{"compound": "Si substituting for Ru at the coincidence interface of RuAl(110) with N-terminated TiN(111)", "system": "one solute atom per 1.64 nm², matched at 13:21 surface cells, rotated by 11.3°, TiN strained by 1.7% and -1.2%", "method": "r2SCAN", "remark": "this method missed its lab check; an idealized interface, with no sites tried inside the TiN; the host has moments that may be an artifact; may not be fully relaxed", "effect of solute on work of separation, per solute atom, Rice-Wang (positive = cohesion-enhancing, negative = embrittling), TiN-side fracture surface carrying the solute [eV]": -0.36, "ΔW_sep (solute on the TiN fracture surface) [J/m²]": -0.04}
{"compound": "Sc-doped Σ9 (221)[1-10] symmetric tilt grain boundary of fcc Cu", "system": "area per solute atom of 0.77 nm²", "method": "r2SCAN", "remark": "only its sign was checked against measurements", "ΔW_sep per solute atom (Rice-Wang), as-cleaved solute site, negative for embrittlement [eV]": 0.15, "change in work of separation per area, solute retained at the site exposed by cleavage [J/m²]": 0.03}
{"compound": "B at the Σ11 (113)[1-10] symmetric tilt grain boundary of fcc Ir", "system": "area per solute atom of 0.86 nm²", "method": "RPBE", "remark": "only its sign in r2SCAN was checked against measurements", "change in ideal work of separation per segregant atom, Rice-Wang thermodynamic model, segregant at its most favourable site on either fracture surface (negative if embrittling) [eV]": -0.74}
{"compound": "tantalum at the coincidence-lattice interface of copper (111) with the nitrogen-terminated (111) face of TiN", "system": "one impurity atom per 0.66 nm², near-coincidence match of 4:3 surface cells, in-plane rotation 30°, misfit accommodated by straining TiN -2.4% and -2.4%", "method": "PBEsol", "remark": "the same calculation in r2SCAN missed its lab check; an idealized interface, with no sites tried inside the TiN; the two sides sheared, so it depends on the coverage", "effect of solute on work of separation, per solute atom, Rice-Wang (positive = cohesion-enhancing, negative = embrittling), TiN-side fracture surface carrying the solute [eV]": -1.18}
{"compound": "Ti at the coincidence interface of Rh(111) with Ti-terminated TiN(111)", "system": "one solute atom per 1.00 nm², matched at 16:13 surface cells, rotated by 13.9°, TiN strained by -0.4% and -0.4%", "method": "r2SCAN", "remark": "this method missed its lab check; an idealized interface, with no sites tried inside the TiN; the conductor would break within itself first", "effect of solute on work of separation, per solute atom, Rice-Wang (positive = cohesion-enhancing, negative = embrittling), TiN-side fracture surface carrying the solute [eV]": 2.97, "ΔW_sep (solute on the TiN fracture surface) [J/m²]": 0.48}
{"compound": "S substituting for Al at the Σ3 (111)[1-10] symmetric tilt grain boundary in NiAl with the CsCl structure", "system": "area per solute atom of 0.57 nm²", "method": "r2SCAN", "remark": "not checked against measurements", "ΔW_sep per solute atom (Rice-Wang), as-cleaved solute site, negative for embrittlement [eV]": -2.08, "change in work of separation per area, solute retained at the site exposed by cleavage [J/m²]": -0.59, "surface segregation energy from a substitutional site in bulk NiAl, solute left at its as-cleaved site (negative if bound) [eV]": -3.04}
{"compound": "As substituting for Si at the coincidence interface of C54 TiSi2(001) with Ru(0001)", "system": "one solute atom per 0.79 nm², matched at 1:3 surface cells, rotated by 29.9°, Ru strained by 2% and 1.4%, with a the shortest axis and c the longest", "method": "PBEsol", "remark": "the same calculation in r2SCAN missed its lab check; an idealized interface, with no sites tried inside the Ru; the conductor would break within itself first", "effect of solute on work of separation, per solute atom, Rice-Wang (positive = cohesion-enhancing, negative = embrittling), TiSi2-side fracture surface carrying the solute [eV]": -0.37}
{"compound": "B at the Σ9 (114)[1-10] symmetric tilt grain boundary in fcc Rh", "system": "one solute atom per 1.23 nm²", "method": "PBEsol", "remark": "only its sign in r2SCAN was checked against measurements; the fracture surfaces are metastable", "change in ideal work of separation per segregant atom, Rice-Wang thermodynamic model, segregant at its most favourable site on either fracture surface (negative if embrittling) [eV]": -0.62}
{"compound": "As substituting for Si at the (110) twin boundary in MnP-type NiSi", "system": "one solute atom per 0.68 nm²", "method": "PBEsol", "remark": "not checked against measurements; the fracture surfaces are metastable", "ΔW_sep per solute atom (Rice-Wang), as-cleaved solute site, negative for embrittlement [eV]": -0.62}
{"compound": "F-doped Σ9 (221)[1-10] symmetric tilt grain boundary in bcc Mo", "system": "area per solute atom of 0.89 nm²", "method": "r2SCAN", "remark": "only its sign was checked against measurements", "ΔW_sep per solute atom (Rice-Wang), as-cleaved solute site, negative for embrittlement [eV]": -2.46, "change in work of separation per area, solute retained at the site exposed by cleavage [J/m²]": -0.44}
{"compound": "B at the coincidence boundary between Mo (110) and TiN (001)", "system": "one impurity atom per 0.84 nm², near-coincidence match of 12:10 surface cells, in-plane rotation 26.2°, misfit accommodated by straining TiN -1.9% and -4.1%", "method": "PBEsol", "remark": "the same calculation in r2SCAN missed its lab check; an idealized interface, with no sites tried inside the TiN; the fracture surfaces are metastable", "effect of solute on work of separation, per solute atom, Rice-Wang (positive = cohesion-enhancing, negative = embrittling), TiN-side fracture surface carrying the solute [eV]": 4.39}
{"compound": "interstitial H at the Si-terminated CoSi2(111)/Ru(0001) coincidence interface", "system": "1 solute per 0.86 nm², 7:13 surface unit cell match, twist angle 5.2°, Ru strain 2% and 2%", "method": "r2SCAN", "remark": "this method missed its lab check; an idealized interface, with no sites tried inside the Ru; the conductor would break within itself first", "effect of solute on work of separation, per solute atom, Rice-Wang (positive = cohesion-enhancing, negative = embrittling), CoSi2-side fracture surface carrying the solute [eV]": -0.54, "ΔW_sep (solute on the CoSi2 fracture surface) [J/m²]": -0.10}
{"compound": "Ti substituting for Al at the Σ3 (112)[1-10] symmetric tilt grain boundary in RhAl with the CsCl structure", "system": "area per solute atom of 0.87 nm²", "method": "r2SCAN", "remark": "not checked against measurements", "change in ideal work of separation per segregant atom, Rice-Wang thermodynamic model, segregant at its most favourable site on either fracture surface (negative if embrittling) [eV]": -0.20, "change in ideal work of separation per area, solute in its most stable free-surface site on either side [J/m²]": -0.04, "ΔE_seg,surf vs substitutional site in bulk RhAl, most stable site on either fracture surface, negative if bound [eV]": -0.42}
{"compound": "Cu at the Mo(110)/bcc Ta(110) coincidence interface", "system": "1 solute per 0.63 nm², 9:8 surface unit cell match, twist angle 19.5°, Ta strain 1.1% and 1.1%", "method": "PBEsol", "remark": "the same calculation in r2SCAN missed its lab check; an idealized interface, with no sites tried inside the Ta; an atom of the conductor has entered the other material", "free-surface minus interface segregation energy per solute atom (Rice-Wang, negative = embrittling), with the solute on the Mo fracture surface [eV]": -1.09}
{"compound": "Zn_Cu substitutional defect at the (101) symmetric [010]-tilt grain boundary in θ-CuAl2", "system": "area per solute atom of 0.92 nm²", "method": "RPBE", "remark": "not checked against measurements; a lower structure of the clean boundary exists", "change in ideal work of separation per segregant atom, Rice-Wang thermodynamic model, segregant at its most favourable site on either fracture surface (negative if embrittling) [eV]": -0.44}
{"compound": "chlorine at the coincidence-lattice interface between Cu(111) and the Al-terminated (0001) face of wurtzite-structure AlN", "system": "one impurity atom per 0.72 nm², near-coincidence match of 13:9 surface cells, in-plane rotation 13.9°, misfit accommodated by straining AlN -2.2% and -2.2%", "method": "r2SCAN", "remark": "this method missed its lab check; an idealized interface, with no sites tried inside the AlN; the conductor would break within itself first", "free-surface minus interface segregation energy per solute atom (Rice-Wang, negative = embrittling), with the solute on the Cu fracture surface [eV]": -1.93, "change in work of separation per unit area (solute on the Cu fracture surface) [J/m²]": -0.43}